Crystal  Case  Functional  Remark  rms EPR linewidth ΔB_rms (whole pattern, In, Ga and H hyperfine structure) [mT]  RMS field spread σB of the whole In, Ga and H EPR hyperfine pattern about its center of gravity (largest single-nucleus contribution excluded) [mT]  Spin participation ratio (as a fraction of a cell of about 150 atoms)
amorphous mixed oxide of indium, gallium and zinc in the atomic proportions 1:3:6  O vacancy holding one H (charge 0; as H on metal; the missing O was bonded to 1 Ga and 3 Zn; nearest metals Zn at 1.5 Å, Ga at 2.0 Å, Zn at 2.5 Å, Ga at 3.1 Å and Zn at 3.1 Å)  r²SCAN  not checked against measurements; a learned potential made the glass; this form is never the stable one in HSE06  88.7  13.5  0.044